DFT results

V4MoPt5 intermetallic (P4/mmm) by r2SCAN+SOC → DOS near E_F (about ±0.4 eV) 0.744 states/eV per atom
Ba2C2Cl (C2/c) by GGA-PBEsol → volume 25.3 Å3/atom
Na3Sr3Sb2Bi, (10-10)-cut slab, around 14 Å in thickness, indices relative to the ordered structure's axes by HISS → ionization potential 3.09 eV
hafnium gold arsenide Hf6AuAs2 (P-62m), (10-10) facet, 19.3-Å-thick slab by SOGGA → DOS near E_F (about ±0.2 eV) 0.814 states/eV per atom
HfIrIn intermetallic (P-62m), (10-10) facet, 15.5-Å-thick slab by r2SCAN+SOC → surface energy γ 1.96 J m⁻²
copper zinc gallium selenide CuZn2GaSe4 (R3m), neutral Zn vacancy (site 2 of 2), 32-atom simulation cell by r²SCAN → average outward displacement of the defect's nearest neighbors -0.169 Å, maximum host-atom displacement Δr_max 0.213 Å
rutile MgF2(110) surface (P42/mnm), 13.1-Å-thick slab by HISS → ionization potential 11.48 eV
Cd8Zn6SeS13 (C2) by HSE → cell length a 5.679 Å, length of lattice vector b 40.31 Å, unit-cell edge length c 5.679 Å
Sc3IrRh2Sn3 (P-62m), (10-10) surface, 19.2 Å film by rev-vdW-DF2 → work function φ 4.23 eV
KAg2 intermetallic (P63/mmc), Hf substituting for K, substitution level 1/12 by r²SCAN → cell length a 5.785 Å, unit-cell edge length c 9.771 Å, average bond length at the dopant site (16 nearest neighbors) 3.369 Å, change in average atomic volume -1.995 %
zirconium oxide ZrO2, (001)-cut slab, thickness ≈ 8 Å, S substituted for the outermost O by GGA-PBEsol → theoretical band-gap energy 1.45 eV
hafnium zirconium sulfide HfZr3S8, Te substituting for S (next to 3 Zr) in a sheet, substitution level 1/24 by LDA → theoretical maximum gap around the Fermi energy 0.886 eV, theoretical E_LUMO − E_HOMO 0.886 eV
Nb3Au intermetallic (Pm-3n), Sb substituting for Nb, dopant: Sb, 2.08% by r²SCAN → cell length a 5.223 Å, average bond length at the dopant site (14 nearest neighbors) 3.073 Å, change in average atomic volume 0.394 %
rhodium nickel indium carbide Rh2NiInC (P4/mmm), neutral Ni vacancy, 30-atom simulation cell by WC → DOS near E_F (about ±0.4 eV) 0.516 states/eV per atom
TlGeVCl6 (P312) by N12 (remark: doubtful: it includes the strain energy of another functional's geometry) → E_f -1.00 eV/atom
VPtB (Cmcm), (001) surface, 4.4 Å film by r²SCAN → DOS near E_F (about ±0.2 eV) 0.764 states/eV per atom
TiPtCo2 intermetallic (P21/m) by GGA-PBEsol → net spin moment 0.45 μB per atom
cadmium tin zinc oxide CdSnZnO3 (P21/m), neutral Zn on the Cd site, 24-atom supercell, referenced to the pure elements by LDA (remark: doubtful: it includes the strain energy of another functional's geometry) → energy of formation -0.03 eV
Al2PSb (Pmc21), Pb substituting for Al (site 2 of 2), substitution level 1/16 by HSE (remark: doubtful) → theoretical maximum gap around the Fermi energy 0.558 eV
silver cadmium gallium sulfide AgCd2GaS4 (I-42m), (100) facet, 14.4-Å-thick slab by r²SCAN → conduction band minimum below the vacuum level 5.02 eV
Ba3Lu2O5Te (P4/mmm) by BEEF-vdW → volume 21.1 Å3/atom
barium nickel oxide BaNiO2 (Cmcm), (100) facet, 14.1-Å-thick slab by GGA-PBEsol → surface energy γ 1.16 J m⁻²
CrMnAl2 (P4mm), (110) surface, 10.2 Å film by HSEsol (remark: doubtful: it includes the strain energy of another functional's geometry) → surface energy γ 2.17 J m⁻²
Ge6SnTe8 (R-3), ultrathin sheet, 2-layer by r2SCAN+rVV10 → conduction band minimum below the vacuum level 4.97 eV